{"formula": "cubic carborundum", "sg": "F-43m", "case": "in uniaxial strain normal to (110), lateral lattice held", "xc": "r2SCAN", "separation of the silicon–carbon neighbours most extended by the load at 15% applied tensile strain [Å]": 2.070, "separation of the silicon–carbon neighbours most extended by the load at 18% applied tensile strain [Å]": 2.113, "separation of the silicon–carbon neighbours most extended by the load at 21% applied tensile strain [Å]": 2.158, "separation of the silicon–carbon neighbours most extended by the load at 24% applied tensile strain [Å]": 2.204, "separation of the silicon–carbon neighbours most extended by the load at 27% applied tensile strain [Å]": 2.249, "separation of the silicon–carbon neighbours most extended by the load at 30% applied tensile strain [Å]": 2.296}